Computed values

α-Al₂O₃ (space group R3̄c), Mn atom occupying an Al lattice site (Mn_Al), ground-state configuration in each charge state / r²SCAN (remark: the supercell may bias an open shell's anisotropy; not checked against measurements) / linear strain dependence of the formation energy under in-plane biaxial tension on (001), defect charge -1, Fermi level pinned at the valence band edge: -313 meV/% / formation energy strain slope, uniaxial tension ∥ [100], q = -1, EF − E_VBM = 0: -110 meV/%